Calculated properties

Within DFT (r2SCAN), Ba<sub>2</sub>Pd<sub>7</sub> (space group R-3m) is found to have an imaginary part of the interband dielectric function at 3 eV of 12 and an imaginary part of the interband dielectric function at 5 eV of 6.4. Au<sub>6</sub>Ga<sub>2</sub>Sb (space group C2/m) was studied in DFT (r2SCAN), where its imaginary part of the interband dielectric function at 3 eV equals 8.6 and its imaginary part of the interband dielectric function at 5 eV equals 5.3. Within DFT (r2SCAN), LaRuIn (space group C2/m) is found to have an imaginary part of the interband dielectric function at 3 eV of 16 and an imaginary part of the interband dielectric function at 5 eV of 7.7. SrNi<sub>2</sub>Si<sub>2</sub>N (space group I4/mmm) was studied in DFT (r2SCAN), where its imaginary part of the interband dielectric function at 0.5 eV equals 35, its imaginary part of the interband dielectric function at 0.75 eV equals 34, its imaginary part of the interband dielectric function at 1 eV equals 38, its imaginary part of the interband dielectric function at 1.25 eV equals 16, its imaginary part of the interband dielectric function at 1.5 eV equals 8.3 and its imaginary part of the interband dielectric function at 2 eV equals 6.2. Within DFT (r2SCAN), Y<sub>4</sub>ZnSe<sub>3</sub> (space group Pm-3m) is found to have an imaginary part of the interband dielectric function at 0.5 eV of 32, an imaginary part of the interband dielectric function at 0.75 eV of 31, an imaginary part of the interband dielectric function at 1 eV of 21, an imaginary part of the interband dielectric function at 1.25 eV of 21, an imaginary part of the interband dielectric function at 1.5 eV of 10 and an imaginary part of the interband dielectric function at 2 eV of 5.8. Within DFT (r2SCAN), Ba<sub>2</sub>PdZn<sub>4</sub>Si<sub>3</sub> (space group P-4m2) is found to have an imaginary part of the interband dielectric function at 3 eV of 17 and an imaginary part of the interband dielectric function at 5 eV of 7.1. Within DFT (r2SCAN), LaIr<sub>3</sub>P (space group I4mm) is found to have an imaginary part of the interband dielectric function at 3 eV of 16 and an imaginary part of the interband dielectric function at 5 eV of 8.1. Within DFT (r2SCAN), Y3AsSe2 (space group Immm) is found to have an imaginary part of the interband dielectric function at 0.5 eV of 7.4, an imaginary part of the interband dielectric function at 0.75 eV of 12, an imaginary part of the interband dielectric function at 1 eV of 3.6, an imaginary part of the interband dielectric function at 1.25 eV of 1.8, an imaginary part of the interband dielectric function at 1.5 eV of 1.3 and an imaginary part of the interband dielectric function at 2 eV of 1.2. Li<sub>2</sub>PdAuCd<sub>4</sub> (space group P4/mmm) was studied in DFT (r2SCAN), where its imaginary part of the interband dielectric function at 3 eV equals 11 and its imaginary part of the interband dielectric function at 5 eV equals 3.4. Within DFT (r2SCAN), Hf<sub>5</sub>Ga<sub>3</sub>S (space group P6<sub>3</sub>/mcm) is found to have an imaginary part of the interband dielectric function at 3 eV of 13 and an imaginary part of the interband dielectric function at 5 eV of 11. Within DFT (r2SCAN), CaCuSb (space group P-6m2) is found to have an imaginary part of the interband dielectric function at 0.5 eV of 0.81, an imaginary part of the interband dielectric function at 0.75 eV of 0.93, an imaginary part of the interband dielectric function at 1 eV of 0.05, an imaginary part of the interband dielectric function at 1.25 eV of 4.2, an imaginary part of the interband dielectric function at 1.5 eV of 2.6 and an imaginary part of the interband dielectric function at 2 eV of 17. Within DFT (r2SCAN), TiCrGe (space group I4/mmm) is found to have an imaginary part of the interband dielectric function at 3 eV of 14 and an imaginary part of the interband dielectric function at 5 eV of 12.